crystal & symmetry & case & theory & result & lab value \\
\hline
tin disulfide (SnS$_{2}$) & I$\bar{4}$2d & - & MACE-MPA-0+D3(BJ) (machine-learned potential) & formation enthalpy -0.43 eV/atom & SnS2 (P-3m1): formation enthalpy -167 kJ/mol, or -0.577 eV/atom (298 K) \\
ScAlN2 & P-6m2 & +1.5% shear strain between [1-100] and [0001] & MACE-MPA-0 (machine-learned potential) & strain energy 1.195 meV atom⁻¹; shear stress 2.183 GPa & - \\
ordered Cs$_{0.5}$K$_{0.5}$NbO$_{3}$ & P4/mmm & - & PBEsol & average volume per atom 13.2 Å^3/atom & - \\
SnSi$_{6}$C$_{7}$ & R3m & strained +6.75% in shear between [0001] and [1$\bar{1}$00] & PBE & strain energy 21.64 meV atom⁻¹; shear stress 9.120 GPa & - \\